[r2SCAN] tetragonal ZnGa2SiAs4 (P-42m, tetragonal): formation energy from the elements = -0.3 eV/atom